First-principles data

With r²SCAN, we obtain for Fe3Co2 in R-3m, rhombohedral a net magnetic moment μ of 2.43 Bohr magnetons per atom.
With r²SCAN, we obtain for ScIr4Sn6 in I-42m, tetragonal an electronic density of states at the Fermi level N(E_F) of 0.29 per eV per atom.
Calculations on PuMgSnH in P4/nmm, tetragonal with r²SCAN yield a minimum plutonium–hydrogen bond distance d_min of 2.42 Å and a minimum magnesium–tin bond distance d_min of 2.89 Å.
With r²SCAN, we obtain for La3Ir7Cu2 in R-3m a minimum iridium–copper bond distance d_min of 2.57 Å, a d_NN(Ir–Ir) of 2.67 Å, a minimum lanthanum–iridium bond distance d_min of 3.10 Å and a minimum lanthanum–copper bond distance d_min of 3.11 Å.
With r2SCAN+rVV10, we obtain for CdInCl3 in Pnma a calculated energy band gap of 2.45 eV.
With r²SCAN, we obtain for La5CoAl2 in Pbam, orthorhombic a magnitude of the Al quadrupole coupling constant of 2.67 MHz and a frequency of the uppermost Al NQR line of 0.787 MHz.
Calculations on Sr2ZnGa3Ge4 in P-4m2 with r²SCAN yield a real part of the relative permittivity at 633 nm of 6.4 and an Im(ε) at 633 nm of 20.
With r²SCAN, we obtain for LiCeOS in P4/nmm, tetragonal a m_e* in the ab plane of 2.1 m_e.